an adlayer of CH3O on Mo(110), 1.12 nm² cell | RPBE//rev-vdW-DF2 | adsorbate formation energy, averaged over all adsorbates at 0.9/nm², with respect to CH<sub>4</sub>(g), H<sub>2</sub>O(g) and H<sub>2</sub>(g) 0.30 eV | adsorbate formation energy, averaged over all adsorbates at 3.6/nm², with respect to CH<sub>4</sub>(g), H<sub>2</sub>O(g) and H<sub>2</sub>(g) 0.32 eV | adsorbate formation energy, averaged over all adsorbates at 5.3/nm², with respect to CH<sub>4</sub>(g), H<sub>2</sub>O(g) and H<sub>2</sub>(g) 0.43 eV | adsorbate formation energy, averaged over all adsorbates at 7.1/nm², with respect to CH<sub>4</sub>(g), H<sub>2</sub>O(g) and H<sub>2</sub>(g) 0.66 eV | adsorbate formation energy, averaged over all adsorbates at 8.9/nm², with respect to CH<sub>4</sub>(g), H<sub>2</sub>O(g) and H<sub>2</sub>(g) 0.88 eV | adsorbate formation energy, averaged over all adsorbates at 10.7/nm², with respect to CH<sub>4</sub>(g), H<sub>2</sub>O(g) and H<sub>2</sub>(g) 1.19 eV